Simulation summary

sodium gallium iodide Na$_{3}$GaI$_{4}$ (I4/mmm), Si$_{Ga}$ defect, 1 in 4 by HSE06 → calculated gap between filled and empty levels 0.000 eV
Mg-Zr-Pt compound MgZr$_{2}$Pt (P4mm) by r²SCAN+SOC (remark: doubtful: it includes the strain energy of another functional's geometry) → formation energy -0.5 eV per atom